WCo6Ga [Fm-3m] by r2SCAN -> volume 12 Å³/atom
Bi2TeO6 [P212121, orthorhombic] by r2SCAN -> volume 15 Å³/atom
Li13Cu4MgAl15Se7S25 [P1, triclinic] by r2SCAN -> volume 20 Å³/atom
Fe2Cr3O12 [P-1, triclinic] by r²SCAN+U -> volume 13 Å³/atom
Na8Li2H(CH3)(CN2)4 [P-1, triclinic] by r²SCAN+rVV10 -> volume 12 Å³/atom
LaZnSbO [R-3m, rhombohedral] by HSE06 -> volume 22 Å³/atom
BiCdO2Br [P21/m, monoclinic] by r²SCAN+D4 -> volume 20 Å³/atom
BaCo2Ge2 [I4/mmm] by r2SCAN -> volume 20 Å³/atom
CaSc2O3F [Cmcm, orthorhombic] by PBEsol -> volume 12 Å³/atom
Zn4BeS5 [I-4m2, tetragonal] by r2SCAN -> volume 18 Å³/atom
Na2LiTi3C3 [Cmcm, orthorhombic], no spin by r2SCAN -> volume 17 Å³/atom
OsCl3 [P63/mcm] by r²SCAN+rVV10 -> volume 22 Å³/atom